When interstitial H near the Si(110)/SiO2 interface (5.2 Å into the amorphous SiO2 from interface 2, bonded to 1 O at charge +1, bonded to 1 Si at charge -1) is calculated with HSE06 (remark: one site in one model; one charge is only metastable; a lower state of another sort isn't counted; its depth differs with its charge; this method missed its lab check), the transition level above valence band of Si (+1/0) is 1.96 eV, the transition level below conduction band of Si (+1/0) is -0.83 eV, the transition level above valence band of amorphous SiO2 (+1/0) is 5.55 eV and the transition level below conduction band of amorphous SiO2 (+1/0) is 1.92 eV.